formula	theory	remark	reaction energy relative to isolated adsorbed species, without coadsorbate interactions [eV]
reaction Mo(EtCp)2* + O* → Mo(EtCp)* + cyclo[C(CH2CH3)(O)CHCHCHCH]* on Mo(110)	optB88-vdW//rev-vdW-DF2	this method puts whole depositions too far uphill	1.64